ordered In0.5Al1.5O3 [R-3, No. 148] by r2SCAN+D3(BJ) => harmonic mean of the directional hole effective masses 1.960 mₑ
SrAu2 [P6/mmm, No. 191], -1.5% biaxial strain parallel to (0001), zero out-of-plane strain by PBE => calculated band gap 0.0 eV
BaCaOS [R3m, No. 160] by HSE06@PBE => calculated E_g (direct) 3.813 eV
SrGa2Se4 [Cccm] by r2SCAN => atomic volume 27 A^3/atom